DFT results

formula; space group; case; method; remark; result
gas-phase EI fragmentation pathway AlCl₂(AsH₃) + e⁻ → AlCl(AsH₃) + Cl⁺ + 2e⁻; -; -; r2SCAN-D4//ωB97X-D3(BJ); not checked against measurements; reaction threshold energy from thermochemistry at 0 K 16.71 eV
InGaZnO₄; P2/m; iridium atom occupying a gallium lattice site, ordered cation arrangement, net magnetization 1 μB (q = +3), 0 μB (q = +2); r2SCAN + one-dimensional multiphonon theory with HSE06 coupling; "one charge would lose its carrier to a band; other routes probably dominate; such values missed their lab check badly, and real capture can be far faster"; σn (direct multiphonon, 300 K, q = +3) 2.2e-24 cm²
zinc-blende ZnSe; F-43m; Mg on Zn's site, neutral, 1e20 defects/cm³; HSE06 (partly with r2SCAN force constants) + T-matrix and Boltzmann transport; the same calculation in r2SCAN missed its lab check; "κph at T = 200 K 25.0 W/(m K); κph at T = 400 K 11.7 W/(m K); κph at T = 600 K 7.26 W/(m K)"
the reaction RuH2(PF3)4(g) + 18 Al(CH3CH(CH2)CH3)3(g) → RuAl6(s) + 12 Al(CH3CH(CH2)CH3)2F(g) + 8 CH3CH(CH3)CH3(g) + 22 CH3C(CH2)CH3(g) + 2 H2(g) + 4 PH3(g); -; -; ωB97M(2) with measured sublimation enthalpies and rev-vdW-DF2's formation energy of the solid; the same calculation in ωB97M-V missed its lab check; enthalpy of reaction at 298 K -0.87 eV